1. Al2Ni3Zn(110) slab (P4/mmm), 4.1 Å thick layer: DFT (LDA) work function 4.73 eV
2. CdSeSnTe (R3m), 2D slab, thickness of 2 layers: vdW-DF-C09 (remark: doubtful) work function 4.59 eV
3. Ag2SrZn(11-20) slab (R3m), 6.8 Å thick layer: r2SCAN+rVV10 (remark: doubtful: the cells may differ in a second way, such as a distortion that only some of them made, so their differences needn't come from the stated change) work function 2.96 eV
4. Cu2MoTi3(101) slab (P4/mmm), 11.8 Å thick layer: r2SCAN+SOC work function 4.04 eV
5. SrPd2Au4 (I4/mmm), (100) surface, 10.4 Å film: DFT (r2SCAN) work function 4.63 eV
6. NiAu4Ag (P4/mmm), (101) surface, 11.1 Å film: HSEsol work function 4.96 eV
7. NZr2(001) slab (I41/amd), 4.8 Å thick layer: hybrid DFT (HSE06) work function 2.86 eV
8. MgRh5Zn4(110) slab (P4/mmm), 8.5 Å thick layer: hybrid DFT (HSE06) work function 4.66 eV
9. Fe2Te (P-3m1), 2D slab, 1-layer: DFT (LDA) (remark: doubtful) work function 4.35 eV
10. Ba2InPt2(100) slab (C2/c), 10.1 Å thick layer: hybrid DFT (HSE06) work function 2.30 eV
11. orthorhombic copper germanium selenide(010) slab (Imm2), 5.8 Å thick layer: DFT-PBEsol work function 4.89 eV
12. Te8Ti3Zr (R-3m), 2D slab, thickness of 2 layers: rVV10 work function 5.03 eV
13. As2In5Sb3(11-20) slab (R-3m), 4.1 Å thick layer: DFT (r2SCAN) work function 4.59 eV
14. NSnTi2, (11-20) surface slab, about 8 Å thick, orientation given in the ordered crystal's axes, with lead in place of the outermost tin: DFT (r2SCAN) work function 3.58 eV
15. S8SnTaW2, Se-for-S substitution (next to 3 W) in a sheet, site fraction 1/32: DFT (r2SCAN) work function 5.96 eV
16. BNZr2(100) slab (Cmcm), 8.3 Å thick layer: vdW-DF work function 3.13 eV
17. Ir2Mo(101) slab (I41/amd), 7.6 Å thick layer: rev-vdW-DF2 work function 5.16 eV
18. Mo4Ta5V(110) slab (P4/mmm), 6.8 Å thick layer: hybrid DFT (HSE06) work function 4.87 eV
19. Ge3Te4 (R-3m), 2D slab, 1-layer: r2SCAN+rVV10 work function 4.90 eV
20. C2PSnTa4, (11-20) surface slab, about 8 Å thick, orientation given in the ordered crystal's axes, with silicon in place of the outermost tin: DFT-PBEsol work function 4.25 eV
21. As2SSc3, (010) surface slab, ~8 Å thick, outermost Sc replaced by La: DFT-PBEsol work function 3.93 eV
22. B2BaCo2(101) slab (I4/mmm), 13.7 Å thick layer: DFT-PBEsol work function 3.95 eV
23. ScTe3, neutral missing Sc atom in a sheet, supercell size: 32 atoms: mBEEF (remark: doubtful) work function 5.23 eV
24. GeMo3Si5(010) slab (Imm2), 9.6 Å thick layer: v2-sregTM work function 4.77 eV
25. VPdAu (I4mm), (110) surface, 3.9 Å film: hybrid DFT (HSE06) (remark: doubtful) work function 4.47 eV
26. stannic sulfide, Sb-for-S substitution in a sheet, site fraction 1/24: DFT (r2SCAN) (remark: doubtful) work function 6.12 eV
27. Ag2Au2Mg3(0001) slab (R-3m), 6.7 Å thick layer: DFT (r2SCAN) (remark: doubtful) work function 3.79 eV
28. VMoC (P3m1), (11-20) surface, 7.4 Å film: DFT (LDA) work function 4.21 eV
29. GeSe3Sn (P-31m), 2D slab, 1-layer: r2SCAN+rVV10 work function 5.20 eV
30. CoRu5(10-10) slab (R32), 4.0 Å thick layer: DFT (r2SCAN) work function 4.46 eV
31. Ca3Cu4Ga4(001) slab (I-43m), 11.1 Å thick layer: DFT (LDA) work function 4.40 eV
32. LaMg2Pt(010) slab (Cmcm), 10.3 Å thick layer: DFT-PBEsol work function 2.79 eV